Computed values

Within BLYP, PtPd2NiSi4 (space group No. 6) ((010) biaxial strain, ε∥ = +2%, ε⊥ = 0) is found to have a mean density of states in a window of roughly ±0.2 eV centred on EF of 0.286 states/eV per atom.